Calculated properties

tungsten vanadium boride (WV₂B₆) (#191) was studied in PET-OMAD-S (machine-learned potential), where its K0 equals 272 GPa. AgCu2SbTe4 (I-42m) (at 6 GPa) was studied in r²SCAN (remark: without LO-TO splitting), where its highest-frequency Γ mode without LO–TO splitting equals 213 1/cm. AlGa₃BAs₅ (#44) was studied in DFT-LDA, where its calculated VBM–CBM gap equals 0.47 eV. tantalum aluminum silicide (Ta₄AlSi) (#97) was studied in GGA-PBEsol, where its D(E) averaged from about 0.4 eV below to about 0.4 eV above EF equals 0.611 states/eV per atom. Within GGA-PBEsol, Ag₂CaSiSe₄ (#23) is found to have a K0 of 44 GPa. Within MS1, Zn₃MgSe₃Te (#156) is found to have a hole conductivity effective mass (directional harmonic mean) of 0.306 m₀. Within WC, galena (lead sulfide) (#225) (-1% biaxial strain in the (111) plane) is found to have a strain energy per atom of 1.435 meV atom⁻¹ and a half-trace of the in-plane stress tensor (compression negative) of -0.884 GPa. Fe₆BSi₂ (#189) was studied in MACE-MPA-0 (machine-learned potential), where its VRH shear modulus G equals 81.97 GPa, its E_Hill equals 214.7 GPa, its second-order elastic constant C11 equals 285.4 GPa, its second-order elastic constant C12 equals 139.4 GPa, its second-order elastic constant C13 equals 154.8 GPa and its second-order elastic constant C33 equals 228.9 GPa. In₄ZnP₄Se (#160) was studied in r²SCAN+rVV10, where its mean atomic volume equals 25.0 Å³/atom. Within r²SCAN, PdZrGeSi (#31) is found to have a lowest Γ-point phonon frequency excluding acoustic modes (imaginary reported as negative) of 50.97 1/cm. InAl2CNO (R-3m) was studied in GGA-PBEsol, where its formation energy from the elements equals -0.90 eV atom⁻¹. Within HSE, Ga₃In₂P₃As₂ (#160) is found to have a mean atomic volume of 23.5 Å³/atom.